Computed values

Formula	System	Theory	Remark	Gibbs energy rise at 25 °C (between the two points that set ωB97M-V's barrier) [kJ/mol]
the aqueous cleavage of the Si-O bond of Si(OSiH3)(CH3)2-OSiH3 (a cluster model of a low-k organosilicate) by OH⁻	3 further explicit waters, etchant at 1 mol/L, associative path	B3LYP-D4/C-PCM	this method missed its lab check	77.2
W-O bond breaking by Cl⁻(aq) in WO3 modeled as a WO2(OH)-OWO2OH cluster	3 further explicit waters, etchant at 1 mol/L, a path on which the metal first binds the new group	B3LYP-D4/C-PCM	this method missed its lab check; the metal has fewer neighbors than in many solids, so may react far more easily than its film; the metal may hold too few waters; ωB97M-V's barriers on metals are below measured ones; forms with a further bridge, which can be much lower, were left out	46.1
HF-induced Si–Si bond scission in the silicon model cluster Si(SiH3)3–SiH3 in the aqueous phase	3 further explicit waters, etchant at 1 mol/L, associative path	B3LYP-D4/C-PCM	this method missed its lab check	166.4
oxidation of the Si-Si bond in the silicon cluster model Si(SiH3)F2-SiH3 by aqueous H2O2/HCl	3 further explicit waters, etchant at 1 mol/L, its parts already together, multistep oxidation	B3LYP-D4/C-PCM	this method missed its lab check	63.6
Si–H cleavage of SiHF2-H by F⁻ (in water)	3 further explicit waters, etchant at 1 mol/L, associative path	B3LYP-D4/C-PCM	this method missed its lab check	96.7
hydrolysis of the Si–H bond of SiH3-H in water	3 further explicit waters, in pure water, direct path with no adduct	B3LYP-D4/C-PCM	this method missed its lab check	142.1
Si–O bond cleavage in Si(OSiH3)2F-OSiH3 (SiO2 cluster model) by HF with HCl in aqueous solution	3 further explicit waters, etchant at 1 mol/L, its parts already together, associative path	B3LYP-D4/C-PCM	this method missed its lab check	69.0
oxidation of the Si-Si bond in the silicon cluster model Si(OH)3-SiH3 by H2O2 in aqueous solution	no further explicit waters, etchant at 1 mol/L, multistep oxidation	B3LYP-D4/C-PCM	this method missed its lab check	124.1